- triclinic AlBi₂Se₂BrCl₄ (#2), (101) facet, top layer a half-occupied layer of Br, then Cl: r2SCAN+rVV10 change in distance of the outermost Br atoms from the slab midplane on relaxation 0.07 Å
- C2H5CuO4P (P21/c): r2SCAN+rVV10 monolayer thickness excluding van der Waals radii 10.33 Å, interlayer distance in the bulk crystal 9.64 Å, shortest interlayer contact distance d_min 2.46 Å